Calculated properties

Task: estimate the hybrid DFT (HSE06) result for hexagonal FeInO₃ in P6₃/mmc (12 GPa) (remark: not the ground state).
Answer: net spin moment 1.00 μB/atom

Task: estimate the PBEsol+SOC result for Sc4Se3S in Pm-3m (remark: doubtful: it includes the strain energy of another functional's geometry).
Answer: formation energy -1.72 eV atom⁻¹

Q: What does HSEsol give for alpha-Ge₃N₄ ((112̄0) in-plane biaxial strain of +2.4%)?
A: The computed lowest direct bandgap is 3.534 eV.

Task: estimate the DFT (PBEsol) result for Li3NbO4 in I4/mmm (+0.75% biaxial strain in the (110) plane).
Answer: computed band-gap energy 1.18 eV

Q: What does MACE-MPA-0 (machine-learned potential) give for OsLiF₆ in P312?
A: The lowest optical-branch frequency at the BZ center (negative for an imaginary mode) is 103.5 cm-1.

Q: What does rSCAN give for Zn₂SiO₄ in I4̄2m?
A: The directionally averaged hole effective mass (harmonic mean) is 1.778 m_e.

Task: estimate the HISS result for Pt₂CsFr₃H₄ in Amm2.
Answer: computed band-gap energy 2.26 eV

Task: estimate the DFT (PBEsol) result for In₂La₄Ca₂SO in I4/mmm.
Answer: formation energy -1.21 eV atom⁻¹

Task: estimate the DFT (PBEsol) result for Al₅P₃Sb₂ in R3m (remark: without LO-TO splitting).
Answer: highest phonon wavenumber at q = 0 (without LO–TO splitting) 441 cm-1

Q: What does DFT (PBEsol) give for Zn₂CdBeSe₄ in Pmm2?
A: The compression modulus is 64 GPa.

Task: estimate the HISS result for NbHf₂N in Cmmm.
Answer: electronic DOS in a window of about ±0.2 eV centered on the Fermi energy 0.342 states/eV per atom and mean Fermi velocity ⟨vF⟩ 5.179 10⁵ m/s

Q: What does hybrid DFT (HSE06) give for AlPt₂Sc₃ in Immm ((001) in-plane biaxial strain of -3%) (remark: without LO-TO splitting)?
A: The highest phonon wavenumber at q = 0 (without LO–TO splitting) is 403 cm-1.